At the SevenNet-0 (machine-learned potential) level, BaCuO3 in P6_3/mmc, #194 shows a shear modulus (Hill average) of 19.81 GPa, a Young's modulus (Hill average) of 54.87 GPa, an elastic constant C11 of 143.0 GPa, an elastic constant C12 of 67.79 GPa, an elastic constant C13 of 41.07 GPa and an elastic constant C33 of 133.1 GPa.
According to WC, the (001) surface of rutile WO2 in P42/mnm (6.8 Å film) has a calculated band gap of 0.00 eV.